{"formula": "a-Al0.8Sc0.2O0.83N0.447", "xc": "r²SCAN+rVV10", "remark": "a learned potential made the glass", "mass density [g cm⁻³]": 3.236, "tensile modulus [GPa]": 173.810, "average cation coordination number": 4.492, "average bond distance [Å]": 1.912, "formation energy [eV atom⁻¹]": -2.620}
{"formula": "a-Sb28Ge21Si6Te45", "xc": "r²SCAN+rVV10", "remark": "a learned potential made the glass", "mass density [g cm⁻³]": 5.53}
{"formula": "W50Mo31Si19 amorphous alloy", "xc": "r2SCAN", "remark": "a learned potential made the glass", "mass density [g cm⁻³]": 13.6}
{"formula": "a-Si46Te54", "xc": "r²SCAN+rVV10", "remark": "a learned potential made the glass", "mass density [g cm⁻³]": 4.184, "tensile modulus [GPa]": 26.403, "mean coordination number": 2.920, "average bond distance [Å]": 2.495, "formation energy [eV atom⁻¹]": 0.050}
{"formula": "a-Si0.79La0.11Al0.1O0.669N0.817", "xc": "r²SCAN+rVV10", "remark": "a learned potential made the glass", "mass density [g cm⁻³]": 3.394, "tensile modulus [GPa]": 155.440, "average cation coordination number": 4.338, "average bond distance [Å]": 1.865, "formation energy [eV atom⁻¹]": -1.978}
{"formula": "amorphous 48.4MgO–41.8SiO2–9.9Al2O3 (mol%)", "xc": "a learned potential", "mass density [g cm⁻³]": 2.678, "number density of atoms [atoms/nm³]": 80.083, "average cation coordination number": 4.395}
{"formula": "Fe85B15 amorphous alloy", "xc": "r2SCAN", "remark": "a learned potential made the glass", "mass density [g cm⁻³]": 7.419, "mean coordination number": 12.224, "average bond distance [Å]": 2.500, "formation energy [eV atom⁻¹]": 0.064}
{"formula": "a-Si21Ge15Te56Se8", "xc": "r²SCAN+rVV10", "remark": "a learned potential made the glass", "mass density [g cm⁻³]": 4.67}